Within r2SCAN, an O atom (bonded to 1 In, 1 Ga and 1 Zn; 3.06 Å from the defect) (the lower in coupling of 2 such) at an O vacancy holding one H (charge -1; as H on metal; the missing O was bonded to 2 In and 2 Zn; nearest metals Zn at 1.8 Å, Zn at 2.0 Å, In at 2.1 Å, In at 2.6 Å and Zn at 3.8 Å) in a-InGaZnO$_{4}$ (remark: such values missed their lab check; a learned potential made the glass; it may ionize in a larger cell; metals trap two of the electrons, and in HSE06 such forms are almost never as stable as charge +1) is found to have a nuclear quadrupole coupling constant C_Q of ¹⁷O of 4.72 MHz and an asymmetry η$_{Q}$ of the quadrupole coupling tensor of 0.30.